Simulation summary

formula & space group & case & theory & remark & result \\
\hline
AlGa7As8 & F-43m & interstitial C atom (C_i), chemically ordered alloy, growth conditions giving the lowest formation energy, Δμ(C) = 0 eV with respect to elemental C & r²SCAN with HSE06 band edges & a lower state may be missing; not checked against measurements & formation energy with Fermi level at valence band top (charge +2) 4.49 eV; formation energy with Fermi level at valence band top (charge +1) 4.34 eV; formation energy with Fermi level at valence band top (charge 0) 4.62 eV; formation energy with Fermi level at valence band top (charge -1) 5.59 eV; formation energy with Fermi level at valence band top (charge -2) 7.31 eV; formation energy with Fermi level in mid gap 4.62 eV \\
HfSiO4 & I41/amd & interstitial Au, in the growth that favours it most, with chemical potentials relative to the elements of 0 eV for Au & r²SCAN with HSE06 band edges & a lower state may be missing; an unsure finite-size correction; not checked against measurements & formation energy with Fermi level at valence band top (charge +3) 0.74 eV \\
Al3GaP4 & P-43m & interstitial As atom (As_i), chemically ordered alloy, growth conditions giving the lowest formation energy, Δμ(As) = 0 eV with respect to elemental As & r²SCAN with HSE06 band edges & a lower state may be missing; an unsure finite-size correction; not checked against measurements & formation energy with Fermi level at valence band top (charge +3) 2.40 eV \\
cubic Sc2O3 & - & K-on-Sc substitution (K_Sc), 8a site, 6-fold coordinated by O, average neighbour distance 2.12 Å, at the chemical potentials giving the lowest formation energy, μ_K = -1.91 eV and μ_Sc = -8.01 eV referenced to the elements & r²SCAN with HSE06 band edges + a polaron self-interaction correction & not converged with the cell's size; not checked against measurements & formation energy with Fermi level at valence band top (charge -1) 5.58 eV \\
luzonite Ga3AlAs4 & P-43m & interstitial Si, an ordered alloy, in the growth that favours it most, with chemical potentials relative to the elements of 0 eV for Si & r²SCAN with HSE06 band edges & a lower state may be missing; an unsure finite-size correction; not checked against measurements & formation energy with Fermi level at valence band top (charge +3) 2.58 eV \\
rutile GeO2 & P42/mnm & La-on-Ge substitution (La_Ge), μ_La = 0 eV and μ_Ge = 0 eV, referenced to the elements & r²SCAN with HSE06 band edges & not converged with the cell's size; not checked against measurements & formation energy with Fermi level at valence band top (charge 0) 1.67 eV; formation energy with Fermi level at valence band top (charge -1) 2.84 eV; formation energy with Fermi level in mid gap 0.97 eV \\
wurtzite InN & - & interstitial Li atom (Li_i), with Δμ_Li = -0.84 eV relative to the elemental phase & r²SCAN with HSE06 band edges + a hydrogenic model with r²SCAN's band mass & an unsure finite-size correction; a lower state may be missing; not checked against measurements & formation energy with Fermi level at valence band top (charge 0) -0.16 eV \\
wurtzite CdSe & - & Nb-on-Cd substitution (Nb_Cd), optimal growth conditions for doping, Nb at -0.47 eV and Cd at 0 eV on a chemical-potential scale where the pure elements are 0 & r²SCAN+rVV10 with HSE06 band edges & not checked against measurements & formation energy with Fermi level at valence band top (charge +2) -0.20 eV; formation energy with Fermi level at valence band top (charge +1) 0.46 eV; formation energy with Fermi level in mid gap 1.25 eV \\